First-principles data

| Compound | Space group | System | Functional | Remark | Result |
|---|---|---|---|---|---|
| FeAsS | P21/c | -1% biaxial strain in the (100) plane | LDA | doubtful: the k-points may have missed a band edge, or a crossing of bands | hole effective mass (harmonic mean over directions) 2.247 m₀ |
| CsRbGe₂Cl₆ | Pm | - | PBEsol | doubtful | hole effective mass (harmonic mean over directions) 2.133 m₀ |
| LaGaBi₂O₆ | R3 | - | r2SCAN+rVV10 | doubtful | hole effective mass (harmonic mean over directions) 1.243 m₀ |
| Ga₅AlN₆ | R3 | +1% uniaxial strain along [0001] | r2SCAN+D3(BJ) | - | hole effective mass (harmonic mean over directions) 0.551 m₀ |
| InGa₃Al₂P₆ | Cm | - | revTPSS | - | hole effective mass (harmonic mean over directions) 0.332 m₀ |
| SnGeSSe | - | sheet | PW91 | - | hole effective mass (harmonic mean over directions) 0.198 m₀ |
| BiGaO₃ | I4/mcm | - | LDA | - | hole effective mass (harmonic mean over directions) 1.546 m₀ |
| ordered In₀.₂₅Ga₀.₇₅P | R3m | +3% biaxial strain in the (0001) plane, other dimensions held | MS2 | - | hole effective mass (harmonic mean over directions) 0.239 m₀ |
| alpha-BeCl2 | Ibam | - | GLLB-SC | - | hole effective mass (harmonic mean over directions) 3.141 m₀ |
| Pb₂MgSe₂Te | P3̄m1 | +1.6% uniaxial strain along [0001] | LDA | doubtful: the gap is so narrow that the bands may be inverted | hole effective mass (harmonic mean over directions) 0.223 m₀ |
| Ge₂InSbTe₅ | Cm | - | PW91 | doubtful: the gap is so narrow that the bands may be inverted | hole effective mass (harmonic mean over directions) 0.485 m₀ |
| YTaO₄ | P4̄m2 | - | PBE | - | hole effective mass (harmonic mean over directions) 1.389 m₀ |
| PbSi5C6 | P3m1 | - | GFN1-xTB (tight binding) | - | hole effective mass (harmonic mean over directions) 1.513 m₀; G_VRH 117.2 GPa; polycrystalline Young's modulus (Hill) 289.9 GPa; elastic constant C11 357.4 GPa; elastic constant C12 113.9 GPa |
| TaNbO₅ | Pmc2₁ | - | r2SCAN | - | hole effective mass (harmonic mean over directions) 1.724 m₀ |
| LaSc₂S₄Br | P4/mmm | +3% shear strain between [001] and [100] | PBE | - | hole effective mass (harmonic mean over directions) 0.566 m₀; elastic strain energy 0.556 meV/atom; shear stress σs 0.195 GPa |
| Sr₂ZnS₃ | Pnma | +2.4% biaxial strain in the (001) plane | PBE | - | hole effective mass (harmonic mean over directions) 0.636 m₀; elastic strain energy 6.524 meV/atom; mean biaxial stress (tension positive) 1.787 GPa |
| NaBiSe₂ | R3̄m | - | PBE | doubtful | hole effective mass (harmonic mean over directions) 0.703 m₀ |
| AlBN₂ | Pmm2 | at 1.5 GPa | r2SCAN+D3(BJ) | doubtful | hole effective mass (harmonic mean over directions) 1.106 m₀ |
| ScAl3N4 | P3m1 | at 16 GPa | WC | - | hole effective mass (harmonic mean over directions) 1.211 m₀ |
| Cu₂PbGeS₄ | I4̄ | - | r2SCAN | - | hole effective mass (harmonic mean over directions) 0.831 m₀ |
| CsTlTiCl₆ | P3m1 | - | r2SCAN | - | hole effective mass (harmonic mean over directions) 1.816 m₀ |
| Al₄TeSe₂S | - | sheet | PBE+D3(BJ) | - | hole effective mass (harmonic mean over directions) 0.239 m₀ |
| Pb2SSe | Amm2 | - | rSCAN | - | hole effective mass (harmonic mean over directions) 0.218 m₀ |
| KLiNb₂O₆ | R32 | at 4 GPa | PBEsol | - | hole effective mass (harmonic mean over directions) 1.838 m₀ |